Task: estimate the PBE result for MnFeTi4O8 in F-43m.
Answer: net moment 0.42 μB per atom

Q: What does r2SCAN give for B2 NiMn in Pm-3m (on the lattice of NiGa)?
A: The net moment is 2.35 μB per atom.

Q: What does PBE give for MgV2O4 in No. 74 (sheared by +1.5% between the [100] and [001] axes)?
A: The net moment is 0.57 μB per atom.

Task: estimate the WC result for AuMn in Pm-3m (remark: not the ground state).
Answer: net moment 2.06 μB per atom